Computed values

PBEsol on rescaled r²SCAN geometries (VASP) gives Zn_Au at the ISF on the (111) plane in gold [No. 225] (remark: not checked against measurements) an E_seg at the site nearest the fault plane, negative for binding of -0.027 eV.

r²SCAN+rVV10 on rescaled rev-vdW-DF2 geometries gives boron replacing one titanium atom 2.8 Å below the C54 TiSi2(131) surface terminated by silicon and titanium (unit cell with a < b < c, B leaves the site during geometry optimization) (remark: the same calculation in rev-vdW-DF2 missed its lab check on pure metals; a host atom moved far off its site; metastable, as the impurity lies lower away from the site; reference state: metastable, as the impurity lies lower away from the site) an impurity segregation energy, E(this site) − E(same site type 4.6 Å deep) of -0.66 eV.

r2SCAN gives Ti on In's site at the coherent twin boundary on (111) in InAs [F-43m] (a rotation twin, charge +1) (remark: not checked against measurements) a dopant segregation energy at the site closest to the fault plane, taken from the side of the polar fault with the lower dopant energy, negative values meaning segregation is favored of -0.043 eV.

RPBE on r²SCAN geometries predicts that germanium on an aluminum site at an antiphase domain boundary lying on (110) in rhodium aluminide [No. 221] (fault vector 1/2[1-11], slid laterally off the ideal configuration) (remark: not checked against measurements) has an E_seg at the site nearest the fault plane, negative for binding of -0.864 eV.

r2SCAN gives chromium on a ruthenium site at a coherent twin boundary (CTB) on (10-11) in elemental ruthenium [No. 194] (remark: not checked against measurements) an E_seg at the tighter in-plane site of the fault, negative for binding of -0.216 eV.

RPBE on r²SCAN geometries gives the W vacancy at the top of the slip by 1/2[11-1] on (112) in W [Im-3m] (remark: not checked against measurements; may be too low, as whole planes slid) an E_seg at the site nearest the fault plane, negative for binding of -1.847 eV.

PBEsol on rescaled r²SCAN geometries (VASP) gives the Li interstitial at an extrinsic (111) SF in elemental silicon [No. 227] (charge state +1) (remark: not checked against measurements) a segregation energy at the most favorable site in or next to the fault (negative if bound) of -0.143 eV.

HSE06 on r²SCAN geometries (VASP) predicts that the Ag interstitial at an extrinsic (111) SF in germanium [No. 227] (charge state +1) (remark: not checked against measurements) has a segregation energy at the most favorable site in or next to the fault (negative if bound) of -0.230 eV.

PBEsol on r²SCAN geometries gives iodine on a selenium site at a coherent twin boundary (CTB) on (111) in zinc monoselenide [No. 216] (ortho-twin, in the +1 charge state) (remark: not checked against measurements) a dopant segregation energy at the site closest to the fault plane, taken from the side of the polar fault with the lower dopant energy, negative values meaning segregation is favored of -0.013 eV.

HSE06 on r²SCAN geometries (VASP) predicts that Mg on B's site at the coherent twin boundary on (111) in BAs [F-43m] (a rotation twin, charge -1) (remark: not checked against measurements; uncertain by about 0.005 eV from the potential step across the fault) has a dopant segregation energy at the site closest to the fault plane, taken from the side of the polar fault with the lower dopant energy, negative values meaning segregation is favored of -0.080 eV and a minimum segregation energy over sites near the planar fault, for the side of the polar fault on which the defect has the lower energy, negative if bound to the fault of -0.136 eV.

HSE06 on r²SCAN geometries gives manganese on the indium site at the (10-10) inversion domain boundary (IDB*) in indium mononitride [No. 186] (charge state -1) (remark: not checked against measurements; the charge may not stay on the guest) an E_seg at the site nearest the fault plane, negative for binding of -0.047 eV.

HSE06 on r²SCAN geometries (VASP) gives the N_C substitutional defect at a (0001) double Shockley SF (DSSF) with (6,2) stacking in carborundum [No. 186] (polytype 4H, Zhdanov numbers along the outward normal of the Si face, net charge +1) (remark: not checked against measurements; uncertain by about 0.01 eV from the potential step across the fault) a segregation energy (on the site nearest the fault plane, negative if bound, from the bulk's hexagonal site, from the side of the polar fault on which the guest's energy is lower) of 0.157 eV and a segregation energy (on the lowest site near the fault, negative if bound, from the bulk's hexagonal site, from the side of the polar fault on which the guest's energy is lower) of 0.034 eV.

PBEsol on rescaled r²SCAN geometries (VASP) predicts that Sn_In at the ISF on the (111) plane in indium monophosphide [No. 216] (charge state +1) (remark: not checked against measurements; uncertain by about 0.005 eV from the potential step across the fault) has a dopant segregation energy at the site closest to the fault plane, taken from the side of the polar fault with the lower dopant energy, negative values meaning segregation is favored of 0.017 eV and a minimum segregation energy over sites near the planar fault, for the side of the polar fault on which the defect has the lower energy, negative if bound to the fault of 0.000 eV.

PBEsol on r²SCAN geometries predicts that iron on a molybdenum site at a coherent twin boundary (CTB) on (112) in molybdenum [No. 229] (remark: not checked against measurements) has an E_seg at the site nearest the fault plane, negative for binding of -0.047 eV and an E_seg at the most stable site near the fault, negative for binding of -0.255 eV.

r²SCAN (VASP) gives tellurium on a phosphorus site at a coherent twin boundary (CTB) on (111) in gallium monophosphide [No. 216] (ortho-twin, in the +1 charge state) (remark: not checked against measurements; uncertain by about 0.005 eV from the potential step across the fault) a dopant segregation energy at the site closest to the fault plane, taken from the side of the polar fault with the lower dopant energy, negative values meaning segregation is favored of -0.040 eV.

PBEsol on r²SCAN geometries gives Zr_Cu at the unstable stacking fault along the 1/2[1-10] slip path on (110) in copper [No. 225] (remark: not checked against measurements; the reference site may not be converged) an E_seg at the site nearest the fault plane, negative for binding of -0.323 eV.

r2SCAN predicts that Hf on Al's site at the antiphase boundary on (111) in Al3Sc [Pm-3m] (with a shift of 1/2[1-10]) (remark: not checked against measurements) has an E_seg at the site nearest the fault plane, negative for binding of -0.370 eV, an E_seg at the most stable site near the fault, negative for binding of -1.670 eV and a change in fault energy per 1% of sites, estimated for a dilute random solid solution of -28.7 mJ/m².

r2SCAN predicts that Cr on Ni's site at the antiphase boundary on (112) in NiAl [Pm-3m] (with a shift of 1/2[11-1]) (remark: not checked against measurements) has an E_seg at the site nearest the fault plane, negative for binding of -0.473 eV.

PBEsol on r²SCAN geometries gives Sn on N's site at the prismatic stacking fault on (11-20) in AlN [P63mc] (with a shift of 1/2[1-101], charge -1) (remark: not checked against measurements) an E_seg at the site nearest the fault plane, negative for binding of -1.915 eV.

HSE06 on r²SCAN geometries gives P_N at the (11-20) prismatic stacking fault in gallium mononitride [No. 186] (1/2[1-101] translation, in the 0 charge state) (remark: not checked against measurements) an E_seg at the site nearest the fault plane, negative for binding of -0.214 eV.

rev-vdW-DF2 predicts that In incorporated at one Si lattice site in the surface plane of CoSi(100) with mixed Co–Si termination (remark: this method missed its lab check on pure metals) has an impurity segregation energy, E(this site) − E(same site type 4.4 Å deep) of -1.91 eV.

rev-vdW-DF2 gives the O_Ni defect 0.3 Å beneath the Ni/Si-terminated (111) surface of NiSi (lattice parameters b < a < c, O moves off the lattice site on relaxation) (remark: this method missed its lab check on pure metals; reference state: a whole plane shifted sideways, so it may depend on the slab's size) an impurity segregation energy, E(this site) − E(same site type 4.0 Å deep) of -1.66 eV.

r²SCAN (VASP) gives cadmium on a gallium site at an antiphase domain boundary lying on (110) in gallium(III) antimonide [No. 216] (charge state -1) (remark: not checked against measurements) an E_seg at the site nearest the fault plane, negative for binding of 0.266 eV and an E_seg at the most stable site near the fault, negative for binding of -0.027 eV.

RPBE on r²SCAN geometries gives Co replacing Ta at a stacking fault with (0001) fault plane in tantalum disilicide [No. 180] (displacement vector 1/6[2-1-10]) (remark: not checked against measurements; the guest's magnetic state differs between sites; this method finds another magnetic state) an E_seg at the site nearest the fault plane, negative for binding of 0.454 eV and an E_seg at the most stable site near the fault, negative for binding of -0.169 eV.